Relaxed structures from a DFT study of these cases:
- an O vacancy with 2 La in place of 2 Hf beside it near the interface of orthorhombic HfO2(100) on amorphous SiO2
- an O vacancy near the interface of orthorhombic HfO2(100) on amorphous SiO2

They can include metastable forms and reference structures, such as a clean host or a free molecule. Learned potentials proposed many of the starting structures, and made any amorphous part.

A periodic cell (Hf48La2O173Si37, charge -2), relaxed in r2SCAN:
260
Lattice="11.2608 0 0 0.0512 11.2991 0 0 0 25.829" pbc="T T T"
O 11.165 10.243 0.03
O 6.72 1.094 0.093
O 2.873 6.023 0.135
O 4.925 7.666 0.219
O 9.287 1.92 0.264
O 0.358 6.793 0.277
O 7.242 8.878 0.253
O 4.888 4.189 0.363
O 2.458 10.942 0.384
Hf 2.401 1.877 0.948
Hf 9.073 4.141 0.943
Hf 1.098 4.993 0.97
Hf 3.553 9.321 1.091
Hf 11.253 8.593 1.179
Hf 6.813 10.727 1.249
Hf 5.886 2.83 1.315
Hf 4.618 5.888 1.292
Hf 10.429 0.648 1.441
Hf 8.201 7.415 1.389
O 8.762 10.747 1.726
O 4.232 1.645 1.75
O 10.862 3.719 1.831
O 6.559 6.234 1.842
O 1.855 8.453 1.864
O 0.953 1.136 2.446
O 2.015 3.437 2.397
O 7.664 3.362 2.383
O 5.308 10.096 2.373
O 9.884 7.947 2.537
O 3.176 5.615 2.632
O 8.858 5.631 2.556
O 4.147 7.925 2.647
O 6.469 1.059 2.685
O 11 10.231 2.666
O 0.702 6.16 2.919
O 5.278 4.08 2.963
O 7.481 8.683 2.968
O 3.017 10.72 3.018
O 9.766 1.661 3.099
Hf 4.6 0.568 3.6
Hf 0.262 2.892 3.617
Hf 7.034 5.163 3.635
Hf 2.415 7.357 3.625
Hf 9.246 9.71 3.719
Hf 7.919 1.86 4.012
Hf 3.416 4.119 4.008
Hf 10.26 6.336 4.025
Hf 5.637 8.622 3.967
Hf 1.262 10.891 3.991
O 3.474 2.025 4.413
O 5.796 6.557 4.442
O 10.29 4.272 4.493
O 1.238 8.804 4.483
O 8.063 11.106 4.499
O 0.5 1.351 5.023
O 7.264 3.619 5.017
O 9.53 8.144 5.047
O 5.039 10.382 5.002
O 2.732 5.871 5.096
O 1.661 3.607 5.172
O 8.432 5.873 5.19
O 3.926 8.117 5.238
O 6.156 1.353 5.256
O 10.679 10.407 5.256
O 9.114 2.073 5.746
O 4.655 4.318 5.673
O 0.162 6.575 5.713
O 6.922 8.856 5.665
O 2.436 11.106 5.717
Hf 2.277 1.871 6.277
Hf 9.066 4.14 6.291
Hf 4.553 6.399 6.272
Hf 0.069 8.683 6.291
Hf 6.833 10.923 6.279
Hf 10.318 0.697 6.649
Hf 5.834 2.932 6.632
Hf 8.095 7.492 6.62
Hf 3.616 9.715 6.631
Hf 1.35 5.188 6.656
O 4.118 1.769 7.093
O 10.893 4.013 7.136
O 6.401 6.297 7.07
O 1.914 8.549 7.099
O 8.654 10.826 7.143
O 0.833 1.23 7.628
O 9.889 8.005 7.649
O 5.391 10.262 7.616
O 7.612 3.496 7.677
O 3.144 5.723 7.665
O 2.008 3.45 7.835
O 8.755 5.747 7.814
O 4.265 8.011 7.835
O 11.02 10.265 7.839
O 6.481 1.232 7.883
O 5.243 4.048 8.335
O 0.764 6.273 8.345
O 7.508 8.572 8.34
O 9.722 1.788 8.428
O 3.028 10.819 8.391
Hf 4.716 0.702 8.912
Hf 0.216 2.946 8.944
Hf 6.924 5.286 8.882
Hf 2.503 7.493 8.888
Hf 9.223 9.803 8.953
Hf 10.174 6.484 9.201
Hf 7.881 1.97 9.324
Hf 3.429 4.137 9.284
Hf 5.671 8.736 9.292
Hf 1.176 10.885 9.293
O 1.166 8.755 9.625
O 5.652 6.621 9.662
O 3.567 2.1 9.795
O 10.207 4.369 9.779
O 8.058 11.231 9.821
O 0.561 1.369 10.209
O 2.739 5.935 10.247
O 5.134 10.506 10.214
O 9.57 8.211 10.26
O 1.568 3.762 10.437
O 7.181 3.838 10.351
O 8.38 6.042 10.399
O 10.657 10.416 10.413
O 6.102 1.535 10.544
O 3.89 8.257 10.524
O 4.606 4.354 11.02
O 11.271 6.585 11.017
O 6.927 8.889 10.965
O 8.83 2.314 11.155
O 2.102 10.669 11.2
Hf 4.43 6.484 11.427
Hf 8.999 4.32 11.46
Hf 0.191 8.737 11.466
Hf 6.762 10.921 11.597
La 2.321 1.738 11.73
Hf 1.246 5.294 11.803
Hf 8.22 7.596 11.878
Hf 5.894 3.06 11.982
O 6.351 6.384 12.146
La 10.117 0.721 12.168
O 1.866 8.179 12.336
O 10.838 3.927 12.409
Hf 3.314 9.562 12.518
O 8.425 10.763 12.532
O 3.042 5.775 12.829
O 9.944 8.111 12.901
O 6.093 1.238 13.034
O 8.735 5.77 13.027
O 5.414 10.196 13.149
O 11.196 10.153 13.145
O 3.506 0.434 13.161
O 7.362 3.787 13.238
O 4.585 7.726 13.218
O 4.313 3.136 13.344
O 1.738 3.402 13.437
Si 6.073 7.202 13.583
O 7.317 8.179 13.628
Si 4.978 0.34 13.824
O 0.847 5.806 13.809
Si 0.016 3.741 14.076
Si 10.413 9.108 14.104
O 11.137 1.855 14.194
Si 7.736 5.115 14.154
Si 2.364 6.046 14.336
Si 3.109 3.43 14.365
O 2.697 9.68 14.422
O 6.38 5.948 14.61
O 0.303 8.452 15.027
O 3.049 4.821 15.174
O 9.236 9.517 15.156
O 4.979 0.627 15.448
O 2.571 7.269 15.354
Si 1.864 8.731 15.388
O 2.957 2.239 15.46
O 8.54 4.943 15.557
Si 11.053 1.558 15.795
O 0.345 0.05 15.968
O 9.486 1.544 16.265
Si 4.212 1.762 16.343
O 5.125 3.109 16.549
O 9.391 7.272 16.512
Si 9.144 8.868 16.642
Si 9.365 5.681 16.747
O 0.573 2.573 16.84
O 1.732 9.349 16.918
O 10.814 5.001 16.994
Si 0.493 10.351 17.234
O 7.555 2.929 17.326
O 7.696 9.113 17.395
O 10.337 9.569 17.508
Si 8.814 2.004 17.656
Si 6.122 3.485 17.762
Si 11.172 3.667 17.85
O 3.755 1.329 17.856
O 6.177 5.053 18.189
O 8.713 5.419 18.203
O 0.656 0.047 18.513
O 8.339 0.721 18.508
O 9.89 2.884 18.489
Si 7.044 8.838 18.869
O 5.648 2.643 19.064
O 0.788 4.135 19.134
Si 7.401 5.727 19.052
O 5.429 8.924 19.154
Si 4.314 1.772 19.327
O 7.367 7.314 19.262
O 1.166 6.75 19.561
O 7.701 9.904 19.901
Si 8.517 11.296 19.94
O 0.695 9.311 19.951
Si 0.323 10.864 20.005
O 4.735 0.449 20.13
Si 1.136 5.266 20.224
O 10.031 10.995 20.335
O 3.355 2.6 20.36
O 3.097 8.412 20.351
O 7.51 5.045 20.509
Si 1.525 8.057 20.456
Si 4.675 8.623 20.575
O 2.619 5.029 20.802
O 1.044 0.415 21.119
O 7.932 0.994 21.08
O 5.076 4.391 21.144
O 5.295 7.332 21.331
Si 3.58 3.882 21.367
O 0.194 5.342 21.566
Si 4.687 0.071 21.707
Si 6.555 4.588 21.726
O 4.936 9.781 21.68
O 0.976 7.802 21.959
O 7.102 3.194 22.295
O 3.295 0.444 22.373
Si 7.239 1.601 22.379
O 5.816 0.861 22.547
Si 1.72 0.663 22.551
Si 0.433 6.475 22.732
O 6.471 5.693 22.91
Si 5.478 6.978 22.907
O 3.384 3.68 22.97
O 1.412 2.149 23.115
O 4.061 6.704 23.605
O 10.345 6.661 23.602
O 8.139 1.374 23.716
O 6.187 8.193 23.736
O 1.249 10.891 23.654
O 1.615 6.17 23.78
Si 2.526 2.873 24.103
Si 2.789 6.956 24.618
O 3.329 1.765 24.933
O 2.627 8.486 25.108
Si 7.929 1.926 25.21
Si 10.153 6.433 25.222
Si 5.864 8.693 25.227
Si 1.153 11.082 25.243
O 1.879 3.604 25.455
O 10.647 4.796 25.501
O 7.438 3.43 25.554
O 5.188 10.119 25.583
O 0.596 1.256 25.743
O 8.602 5.905 25.781
O 9.656 7.988 25.792

A periodic cell (Hf48La2O173Si37, charge -1, net moment 1 μB), relaxed in r2SCAN:
260
Lattice="11.2608 0 0 0.0512 11.2991 0 0 0 25.829" pbc="T T T"
O 11.161 10.257 0.02
O 6.712 1.12 0.113
O 2.881 6.041 0.147
O 4.941 7.669 0.206
O 7.248 8.887 0.242
O 9.283 1.964 0.31
O 0.357 6.808 0.292
O 4.867 4.189 0.377
O 2.452 10.947 0.37
Hf 2.4 1.882 0.939
Hf 9.078 4.169 0.954
Hf 1.101 5.003 0.958
Hf 3.555 9.325 1.065
Hf 11.253 8.613 1.178
Hf 6.81 10.732 1.235
Hf 5.878 2.843 1.331
Hf 4.623 5.9 1.291
Hf 10.43 0.656 1.433
Hf 8.201 7.429 1.385
O 4.228 1.645 1.748
O 8.761 10.755 1.72
O 10.868 3.74 1.835
O 6.566 6.232 1.843
O 1.86 8.461 1.855
O 0.953 1.139 2.437
O 2.016 3.44 2.397
O 7.668 3.37 2.401
O 5.306 10.099 2.356
O 9.887 7.952 2.537
O 3.185 5.615 2.633
O 8.863 5.639 2.555
O 4.153 7.921 2.623
O 6.468 1.06 2.686
O 11 10.237 2.656
O 0.71 6.165 2.923
O 5.279 4.074 2.979
O 7.478 8.69 2.96
O 3.016 10.719 3.009
O 9.773 1.663 3.103
Hf 4.596 0.567 3.585
Hf 0.263 2.892 3.607
Hf 7.037 5.16 3.63
Hf 2.417 7.355 3.603
Hf 9.247 9.713 3.703
Hf 5.634 8.617 3.942
Hf 7.919 1.862 4
Hf 3.409 4.113 3.997
Hf 10.264 6.337 4.012
Hf 1.262 10.89 3.972
O 3.463 2.017 4.404
O 5.79 6.553 4.436
O 10.293 4.27 4.496
O 1.233 8.797 4.471
O 8.064 11.105 4.491
O 0.501 1.345 5.014
O 7.263 3.616 5.022
O 9.529 8.139 5.035
O 5.038 10.372 4.982
O 2.723 5.865 5.091
O 6.153 1.349 5.244
O 1.66 3.597 5.179
O 8.428 5.869 5.178
O 3.919 8.109 5.214
O 10.673 10.404 5.238
O 6.921 8.848 5.649
O 9.11 2.068 5.748
O 4.649 4.311 5.67
O 0.151 6.563 5.718
O 2.432 11.094 5.707
Hf 4.544 6.386 6.245
Hf 6.833 10.912 6.245
Hf 2.277 1.856 6.263
Hf 9.069 4.132 6.277
Hf 0.07 8.671 6.261
Hf 10.32 0.691 6.622
Hf 5.835 2.927 6.607
Hf 1.34 5.17 6.644
Hf 8.09 7.479 6.587
Hf 3.615 9.697 6.595
O 4.129 1.748 7.058
O 10.889 3.99 7.143
O 6.393 6.289 7.056
O 1.913 8.535 7.084
O 8.648 10.817 7.131
O 0.828 1.211 7.608
O 9.878 7.994 7.631
O 5.39 10.242 7.587
O 7.609 3.485 7.674
O 3.138 5.702 7.658
O 8.752 5.733 7.79
O 4.256 7.991 7.813
O 11.016 10.242 7.798
O 6.5 1.211 7.864
O 1.996 3.438 7.857
O 5.234 4.033 8.325
O 0.76 6.248 8.345
O 7.497 8.556 8.325
O 9.725 1.772 8.442
O 3.037 10.803 8.365
Hf 6.91 5.279 8.847
Hf 4.735 0.678 8.851
Hf 2.503 7.457 8.86
Hf 9.209 9.769 8.896
Hf 0.214 2.93 8.952
Hf 10.159 6.473 9.171
Hf 1.183 10.838 9.217
Hf 7.876 1.968 9.301
Hf 3.427 4.127 9.27
Hf 5.652 8.7 9.262
O 5.614 6.579 9.648
O 1.156 8.709 9.584
O 3.577 2.088 9.697
O 10.193 4.355 9.782
O 8.108 11.23 9.852
O 0.602 1.311 10.163
O 9.557 8.199 10.24
O 5.121 10.485 10.178
O 7.161 3.829 10.334
O 2.738 5.916 10.252
O 10.673 10.355 10.335
O 8.346 6.05 10.357
O 6.092 1.51 10.524
O 1.547 3.747 10.519
O 3.894 8.227 10.532
O 6.878 8.844 10.935
O 4.593 4.288 11.037
O 11.232 6.572 11
O 8.815 2.324 11.156
O 2.097 10.57 11.168
Hf 8.934 4.339 11.411
Hf 4.434 6.437 11.43
Hf 0.21 8.694 11.429
La 2.435 1.617 11.605
Hf 6.72 10.867 11.562
Hf 1.262 5.371 11.815
La 10.001 0.55 11.94
Hf 8.215 7.613 11.864
Hf 5.906 3.018 11.977
O 6.354 6.35 12.136
O 1.865 8.038 12.281
O 10.777 3.979 12.456
Hf 3.32 9.473 12.465
O 8.377 10.58 12.498
O 3.077 5.682 12.864
O 9.961 8.099 12.875
O 6.092 1.169 13.015
O 8.728 5.781 12.966
O 5.389 10.134 13.105
O 11.212 10.156 13.106
O 3.492 0.378 13.174
O 7.388 3.769 13.204
O 4.583 7.672 13.213
Si 0.218 2.915 13.405
O 4.367 3.072 13.395
O 1.81 3.194 13.47
Si 6.077 7.164 13.575
O 7.311 8.152 13.626
Si 4.973 0.27 13.812
O 0.868 5.678 13.835
Si 7.759 5.107 14.105
Si 10.43 9.105 14.066
Si 3.184 3.311 14.434
Si 2.363 5.932 14.364
O 2.706 9.575 14.354
O 6.406 5.912 14.604
O 10.777 2.361 14.715
O 0.315 8.421 14.979
O 9.268 9.545 15.122
O 3.034 4.703 15.209
Si 1.882 8.645 15.339
O 4.998 0.537 15.441
O 8.651 4.929 15.449
O 2.571 7.178 15.359
O 2.953 2.117 15.506
O 0.413 0.142 15.955
Si 10.999 1.589 16.139
Si 4.242 1.656 16.363
O 5.114 3.045 16.485
O 9.419 7.297 16.457
Si 9.182 8.898 16.611
O 9.489 1.35 16.65
Si 9.373 5.706 16.681
O 1.78 9.329 16.838
O 10.789 4.957 16.951
O 0.553 2.589 17.118
Si 0.575 10.347 17.179
O 7.545 3.01 17.261
O 7.746 9.155 17.382
O 10.404 9.595 17.446
Si 6.083 3.527 17.685
O 3.825 1.253 17.888
Si 8.694 2.071 17.854
Si 11.084 3.748 18
O 6.126 5.106 18.066
O 8.667 5.466 18.108
O 0.883 11.284 18.475
O 9.775 2.999 18.637
O 8 0.924 18.735
Si 7.067 8.872 18.852
O 5.623 2.739 19.018
Si 7.347 5.751 18.955
O 0.708 4.275 19.224
O 7.303 7.327 19.197
O 5.464 9.04 19.172
Si 4.351 1.801 19.341
O 1.258 6.857 19.625
O 7.819 9.851 19.9
Si 8.421 0.018 20
O 0.578 9.342 20.05
Si 0.345 10.92 19.955
O 10.054 11.225 20.077
O 4.861 0.549 20.199
O 3.34 2.618 20.334
Si 1.158 5.381 20.292
O 7.47 5.038 20.393
O 3.097 8.65 20.374
Si 1.554 8.178 20.524
Si 4.698 8.743 20.594
O 2.629 5.052 20.838
O 1.02 0.466 21.102
O 5.078 4.369 21.138
O 7.951 0.783 21.313
O 5.237 7.396 21.315
Si 3.578 3.881 21.368
O 0.194 5.461 21.601
Si 6.574 4.589 21.657
O 5.035 9.866 21.719
Si 4.723 0.148 21.767
O 1.074 7.881 22.043
O 7.184 3.205 22.199
O 3.275 0.452 22.34
Si 1.705 0.688 22.535
Si 7.241 1.624 22.455
O 5.77 0.99 22.664
O 6.501 5.721 22.817
Si 0.462 6.562 22.78
Si 5.483 6.989 22.872
O 3.394 3.673 22.97
O 1.402 2.171 23.108
O 4.088 6.679 23.606
O 10.364 6.741 23.628
O 1.237 10.913 23.637
O 6.198 8.188 23.72
O 8.156 1.447 23.777
O 1.628 6.177 23.813
Si 2.522 2.88 24.098
Si 2.822 6.959 24.619
O 3.314 1.761 24.924
O 2.658 8.494 25.094
Si 10.156 6.46 25.233
Si 5.875 8.696 25.207
Si 1.147 11.099 25.227
Si 7.924 1.969 25.264
O 1.883 3.614 25.452
O 10.646 4.816 25.498
O 7.421 3.468 25.594
O 5.198 10.125 25.563
O 0.588 1.27 25.736
O 8.604 5.927 25.778
O 9.656 8.011 25.806

A periodic cell (Hf48La2O173Si37, charge -1, net moment 1 μB), relaxed in r2SCAN:
260
Lattice="11.2608 0 0 0.0512 11.2991 0 0 0 25.829" pbc="T T T"
O 11.16 10.249 0.026
O 6.717 1.105 0.097
O 2.871 6.029 0.124
O 4.928 7.674 0.218
O 9.285 1.936 0.283
O 0.358 6.796 0.272
O 7.244 8.883 0.257
O 4.879 4.189 0.366
O 2.452 10.944 0.372
Hf 2.4 1.877 0.94
Hf 9.074 4.148 0.943
Hf 1.099 4.995 0.956
Hf 3.552 9.323 1.074
Hf 11.251 8.596 1.171
Hf 6.81 10.732 1.24
Hf 5.884 2.834 1.314
Hf 4.615 5.894 1.281
Hf 10.43 0.648 1.435
Hf 8.2 7.416 1.383
O 4.231 1.645 1.749
O 8.759 10.749 1.726
O 10.864 3.731 1.833
O 6.556 6.233 1.841
O 1.855 8.456 1.857
O 0.951 1.137 2.442
O 2.015 3.437 2.396
O 7.663 3.366 2.386
O 5.308 10.098 2.366
O 9.884 7.948 2.532
O 3.177 5.616 2.624
O 8.856 5.634 2.558
O 4.146 7.928 2.642
O 6.47 1.061 2.683
O 11 10.23 2.662
O 0.703 6.168 2.921
O 5.277 4.074 2.971
O 7.48 8.678 2.972
O 3.015 10.723 3.015
O 9.769 1.663 3.1
Hf 4.598 0.569 3.59
Hf 0.262 2.893 3.608
Hf 7.031 5.162 3.628
Hf 2.41 7.356 3.609
Hf 9.242 9.71 3.705
Hf 7.92 1.862 4
Hf 3.414 4.118 3.997
Hf 10.259 6.337 4.015
Hf 5.634 8.622 3.955
Hf 1.261 10.891 3.979
O 3.469 2.023 4.412
O 5.792 6.556 4.445
O 10.291 4.273 4.495
O 1.24 8.802 4.482
O 8.064 11.107 4.496
O 0.501 1.349 5.02
O 7.265 3.618 5.017
O 9.531 8.143 5.041
O 5.038 10.38 4.995
O 2.73 5.871 5.091
O 6.154 1.354 5.249
O 1.66 3.606 5.177
O 8.427 5.874 5.19
O 3.926 8.117 5.24
O 10.677 10.405 5.25
O 9.113 2.074 5.747
O 4.652 4.318 5.675
O 0.156 6.573 5.718
O 6.921 8.856 5.664
O 2.433 11.102 5.718
Hf 2.28 1.866 6.265
Hf 9.067 4.138 6.278
Hf 4.551 6.394 6.258
Hf 0.067 8.68 6.274
Hf 6.834 10.92 6.261
Hf 10.319 0.692 6.627
Hf 5.839 2.93 6.612
Hf 1.348 5.184 6.644
Hf 8.092 7.492 6.604
Hf 3.615 9.71 6.617
O 4.121 1.769 7.083
O 10.892 4.012 7.141
O 6.395 6.301 7.076
O 1.91 8.546 7.099
O 8.653 10.825 7.136
O 0.829 1.226 7.624
O 9.882 8.008 7.641
O 5.388 10.258 7.605
O 7.612 3.496 7.676
O 3.141 5.721 7.663
O 2.006 3.448 7.844
O 8.756 5.743 7.809
O 4.257 8.013 7.849
O 11.017 10.261 7.832
O 6.485 1.229 7.869
O 5.248 4.048 8.336
O 7.502 8.565 8.344
O 9.728 1.785 8.428
O 0.765 6.274 8.351
O 3.024 10.819 8.393
Hf 4.724 0.688 8.881
Hf 0.213 2.933 8.928
Hf 6.921 5.287 8.866
Hf 2.493 7.495 8.873
Hf 9.214 9.806 8.938
Hf 10.165 6.495 9.176
Hf 7.882 1.961 9.303
Hf 3.443 4.135 9.258
Hf 5.668 8.729 9.289
Hf 1.165 10.883 9.269
O 1.158 8.755 9.622
O 5.637 6.609 9.677
O 3.583 2.102 9.761
O 10.236 4.377 9.795
O 8.041 11.224 9.806
O 0.592 1.367 10.211
O 2.74 5.932 10.244
O 5.134 10.504 10.202
O 9.572 8.216 10.251
O 7.184 3.836 10.35
O 8.376 6.041 10.38
O 10.644 10.438 10.407
O 6.107 1.532 10.539
O 1.573 3.757 10.452
O 3.892 8.248 10.569
O 4.592 4.333 11.039
O 11.252 6.595 11.017
O 6.925 8.883 10.966
O 8.855 2.313 11.126
O 2.083 10.635 11.214
Hf 8.989 4.319 11.429
Hf 4.436 6.462 11.438
Hf 0.179 8.761 11.453
Hf 6.762 10.916 11.584
La 2.397 1.692 11.682
Hf 1.248 5.305 11.707
Hf 8.211 7.589 11.859
Hf 5.909 3.041 11.972
La 10.13 0.747 12.174
O 6.357 6.353 12.151
O 1.824 8.136 12.346
O 10.846 3.92 12.432
Hf 3.296 9.515 12.508
O 8.436 10.803 12.519
O 2.958 5.763 12.832
O 9.926 8.132 12.876
O 6.072 1.204 13.022
O 8.756 5.758 12.999
O 5.4 10.155 13.122
O 3.486 0.392 13.195
O 7.394 3.76 13.22
O 11.186 10.176 13.154
O 4.578 7.65 13.256
O 4.341 3.097 13.354
O 1.778 3.268 13.493
Si 6.085 7.165 13.594
O 7.316 8.158 13.623
Si 4.975 0.289 13.824
O 0.812 5.516 13.906
Si 0.191 3.779 13.979
Si 7.767 5.092 14.129
Si 10.38 9.123 14.086
O 11.004 2.085 14.309
Si 3.167 3.334 14.405
Si 2.355 5.943 14.365
O 2.697 9.596 14.419
O 6.422 5.913 14.619
O 0.258 8.421 14.991
O 9.206 9.541 15.132
O 3.091 4.747 15.18
O 2.461 7.184 15.359
Si 1.817 8.682 15.372
O 5.007 0.562 15.453
O 2.986 2.161 15.503
O 8.635 4.907 15.494
O 0.348 0.096 15.931
Si 11.019 1.593 15.867
O 9.473 1.521 16.353
Si 4.254 1.684 16.375
O 5.144 3.052 16.547
O 9.35 7.29 16.478
Si 9.109 8.891 16.62
Si 9.356 5.702 16.723
O 0.559 2.643 16.838
O 1.686 9.341 16.881
O 10.812 5.024 16.962
Si 0.473 10.371 17.2
O 7.567 2.965 17.344
O 7.67 9.138 17.38
O 10.312 9.6 17.466
Si 8.799 2.029 17.726
Si 6.115 3.482 17.766
O 3.801 1.266 17.888
Si 11.161 3.719 17.876
O 6.149 5.056 18.166
O 8.687 5.424 18.16
O 0.64 0.071 18.474
O 9.895 2.922 18.523
O 8.301 0.762 18.576
Si 7.038 8.849 18.864
Si 7.378 5.73 19.024
O 5.656 2.646 19.073
O 0.795 4.193 19.13
O 7.344 7.315 19.22
O 5.432 8.961 19.177
Si 4.339 1.756 19.356
O 1.228 6.786 19.567
O 0.711 9.333 19.903
O 7.745 9.874 19.9
Si 0.339 10.885 19.979
Si 8.522 11.283 19.976
O 4.784 0.457 20.179
Si 1.166 5.306 20.234
O 10.052 11.023 20.327
O 3.362 2.592 20.363
O 3.109 8.485 20.405
O 7.507 5.047 20.477
Si 1.542 8.103 20.465
Si 4.696 8.657 20.608
O 2.639 5.028 20.807
O 1.078 0.424 21.09
O 7.923 0.932 21.141
O 5.091 4.374 21.146
O 5.302 7.342 21.333
Si 3.593 3.875 21.371
O 0.204 5.385 21.555
Si 6.575 4.585 21.712
O 4.998 9.796 21.724
Si 4.712 0.082 21.757
O 0.951 7.854 21.953
O 7.149 3.199 22.274
O 3.297 0.422 22.389
Si 7.246 1.607 22.411
Si 1.724 0.663 22.54
O 5.805 0.908 22.609
Si 0.429 6.516 22.726
O 6.492 5.693 22.893
Si 5.496 6.974 22.905
O 3.394 3.68 22.973
O 1.419 2.151 23.101
O 4.08 6.699 23.608
O 10.342 6.675 23.6
O 1.229 10.899 23.641
O 8.157 1.388 23.738
O 6.207 8.182 23.74
O 1.621 6.205 23.759
Si 2.527 2.873 24.096
Si 2.8 6.964 24.606
O 3.326 1.765 24.931
O 2.64 8.494 25.1
Si 7.931 1.939 25.225
Si 10.152 6.438 25.217
Si 5.871 8.695 25.222
Si 1.146 11.088 25.231
O 1.877 3.606 25.447
O 10.645 4.799 25.496
O 7.434 3.441 25.562
O 5.194 10.124 25.573
O 0.591 1.261 25.738
O 8.601 5.909 25.78
O 9.655 7.992 25.789
